DFT results

r²SCAN run on RuSe2 [Pa-3] finished: net magnetic moment = 0.00 μB/atom
r²SCANh run on AlMnSiO5 [Pnnm] finished: net magnetic moment = 0.00 μB/atom
HSE run on HfBi4Si5O18 [Pm] finished: net magnetic moment = 0.00 μB/atom
r²SCAN+U run on CoTeO4 [P2_1/c] finished: net magnetic moment = 0.00 μB/atom
HSE run on Sr2SnO8H8 [P2_1/c] finished: net magnetic moment = 0.00 μB/atom
r²SCAN run on MoTaN2 [Pmmn] finished: net magnetic moment = 0.00 μB/atom
r²SCAN+rVV10 run on La3Co2Sn7 [Cmmm] finished: net magnetic moment = 0.11 μB/atom
r²SCAN+rVV10 run on UH2Br2 [C2/m] finished: net magnetic moment = 0.40 μB/atom
r²SCAN+rVV10 run on YB3O6 [C2/c] finished: net magnetic moment = 0.00 μB/atom
r²SCAN+rVV10 run on AlGa2AsTe3 [Pc] finished: net magnetic moment = 0.00 μB/atom
r²SCAN run on CdBa2Te3 [Pnma] finished: net magnetic moment = 0.00 μB/atom
r²SCAN+U run on CeNiB2O6 [R-3] finished: net magnetic moment = 0.00 μB/atom
PBE0 run on SnZrSrBaO6 [F-43m] finished: net magnetic moment = 0.00 μB/atom
r²SCAN run on Ga2Mg3Ge3 [Pnma] finished: net magnetic moment = 0.00 μB/atom
r²SCAN+rVV10 run on InTi3B [Pm-3m] finished: net magnetic moment = 0.00 μB/atom
r²SCAN+rVV10 run on LaAsTe [Pnma] finished: net magnetic moment = 0.00 μB/atom